Within MACE-MPA-0 (machine-learned potential), cubic Ba2SrMg (space group F-43m) is found to have a speed of sound (longitudinal, polycrystalline) of 2.090 km/s, a polycrystalline shear wave velocity of 0.972 km/s and a θD from elastic constants of 90.03 K.
rhombohedral InGa5Sb6 (space group R3) (-1% biaxial strain parallel to (0001)) was studied in r²SCAN0, where its theoretical minimum vertical band gap equals 1.429 eV.
trigonal Sr2MgSe3 (space group P-3m1) was studied in PBEsol, where its polarization-averaged long-wavelength refractive index equals 2.437 and its double refraction (ne − no) equals 0.010.
Within PBEsol, monoclinic LuScTa2O8 (space group P2) is found to have a volume of 12 Å³ per atom.
Within PET-MAD-S 1.6 (machine-learned potential), Li2RaGeSe4 (space group I-42m) is found to have a lowest q = 0 optical phonon frequency ν_opt (minus sign if imaginary) of 51.72 cm⁻¹.
Within PET-OMat-S+D3(BJ) (machine-learned potential), tetragonal MgSnO2 (space group I4mm) (-0.5% biaxial strain parallel to (100)) is found to have a volume of 17 Å³ per atom.
hexagonal KLiTe (space group P6_3/mmc) was studied in rev-vdW-DF2, where its lowest q = 0 optical phonon frequency ν_opt (minus sign if imaginary) equals 53.68 cm⁻¹.
Within HSE06, orthorhombic Cd4SSe3 (space group Pmn2_1) is found to have a theoretical minimum vertical band gap of 1.679 eV.